First-principles data

According to rev-vdW-DF2, WCl<sub>5</sub> adsorbate on the Ti-terminated face of bare TiN(111) (associative (non-dissociative) adsorption at 1.08 nm⁻²) (remark: at best metastable, as a reacted form is lower in r2SCAN+rVV10) has a shortest bond from adsorbate W to surface Ti of 2.55 Å.